1. La substituting for Hf paired with an O vacancy at the 180° domain wall on (100) in polar orthorhombic (Pca2₁) HfO₂, same sign of tetragonal distortion in both domains, no polar-layer offset, defect of charge +1 at fractional coordinates (0.5, 0, 0.5) and (0.25, -0.25, 0.25) of the paraelectric parent, 3-coordinated oxygen site, wall area 51 Å² per defect: r2SCAN+rVV10 (remark: not checked against measurements; the defect changes its form as the wall passes; a layer can be half reversed, so the wall's places are only nominal; the wall slides freely from some places; the fixed cell favours places midway through a step; uncorrected for its images' field, which can attract the wall) trapping energy of the defect at the domain wall, positive if attractive 0.364 eV